{"compound": "Pd2AgAl intermetallic", "space_group": "P4/mmm", "method": "DFT-LDA", "computed band gap [eV]": 0.00}
{"compound": "L12 TaRh3", "space_group": "Pm-3m", "method": "r2SCAN+rVV10", "computed band gap [eV]": 0.00}
{"compound": "MoNi", "space_group": "Pmma", "method": "hybrid DFT (HSE06)", "computed band gap [eV]": 0.00}
{"compound": "Cu2PdAuSn2 intermetallic", "space_group": "I4mm", "system": "1 + 1 superlattice", "method": "DFT (PBEsol)", "computed band gap [eV]": 0.00}
{"compound": "Ta3Ti3Ge2", "space_group": "R32", "system": "1 + 1 superlattice", "method": "hybrid DFT (HSE06)", "computed band gap [eV]": 0.00}
{"compound": "NaLaNiCuAs2", "space_group": "P-6m2", "system": "2 + 2 superlattice", "method": "hybrid DFT (HSE06)", "computed band gap [eV]": 0.00}
{"compound": "ordered MgSe0.5S0.5", "space_group": "Pca2_1", "system": "2 + 2 superlattice", "method": "hybrid DFT (HSE06)", "computed band gap [eV]": 3.95}
{"compound": "La2CoPdGe4Si2", "space_group": "P4mm", "system": "2 + 2 superlattice", "method": "hybrid DFT (HSE06)", "computed band gap [eV]": 0.00}
{"compound": "strontium copper oxide SrCu2O2", "space_group": "I4_1/amd", "method": "hybrid DFT (HSE06)", "computed band gap [eV]": 3.26, "measured": "band gap 3.3 eV (298 K)"}
{"compound": "CoIrNiPtCu6", "space_group": "P1", "system": "2 + 2 superlattice", "method": "DFT (PBEsol)", "computed band gap [eV]": 0.00}
{"compound": "CoAgCu4 intermetallic", "space_group": "Amm2", "system": "1 + 1 superlattice", "method": "PBEsol+SOC", "computed band gap [eV]": 0.00}
{"compound": "Al3BiTe2", "space_group": "I4/mmm", "method": "DFT (r2SCAN)", "computed band gap [eV]": 0.00}